DFT results

* Mn diffusion along the coincidence interface of Rh(111) with Al-terminated α-Al2O3(0001), matched at 3:1 surface cells, rotated by 30°, Al2O3 strained by -2.2% and -2.2%: DFT-PBEsol (remark: the same calculation in r2SCAN missed its lab check; an idealized interface; the cell's two interfaces act on each other across the thin layer) segregation energy from its most stable site in bulk Rh (negative if bound) -0.20 eV